Calculated properties

Crystal; Symmetry; Case; Theory; Atomic volume [Å^3/atom]
LTON; No. 46; no spin; PBE; 12.5